Simulation summary

gas-phase reaction Ta(nPr)F4 → TaHF4 + propene
functional: transition-state theory on PBE0-D3(BJ)
remark: not checked against measurements; the saddle lies below the separated products
decadic logarithm of k∞ in s⁻¹ at a temperature of 200 °C: -1.9
decadic logarithm of k∞ in s⁻¹ at a temperature of 300 °C: 0.7
decadic logarithm of k∞ in s⁻¹ at a temperature of 400 °C: 2.5

one lead atom on an unsupported 1H-WS<sub>2</sub> monolayer with two neighbouring columns of sulfur removed
functional: RPBE on r2SCAN+rVV10 geometries
remark: the same calculation in r2SCAN+rVV10 missed its lab check
E<sub>b</sub> at the lowest-energy site, relative to the free atom (positive = bound): 2.36 eV
penetration transition-state energy vs. free atom: 2.65 eV
ΔE at the most stable site, relative to an adatom on the defect-free sheet: -1.93 eV
transition-state energy of through-layer migration, adatom on the pristine layer as reference: 3.09 eV

chlorinated monoclinic HfO2(-111), with 9.2 Cl per nm², reaction Hf(OCH3)3* + Cl* + CH3OH(g) → Hf(OCH3)4* + HCl(g) at a top Hf atom (originally bonded to 4 O and 3 Cl), 1.31 nm² cell
functional: r2SCAN+rVV10
remark: not checked against measurements; a state may be metastable; includes the strain of a crowded layer; may include a rearrangement of the surface
ΔE of ligand uptake: 0.00 eV

intermediate complex in the ligand exchange InCl<sub>3</sub> + AlH(CH<sub>3</sub>)<sub>2</sub> → InHCl<sub>2</sub> + Al(CH<sub>3</sub>)<sub>2</sub>Cl in the gas phase, singlet state, old and new bonds both present
functional: ωB97X-D3(BJ)
separation of the aluminum and chlorine atoms between which the reaction forms a bond: 2.29 Å
Mayer bond index of the Al-Cl bond that the reaction creates: 0.69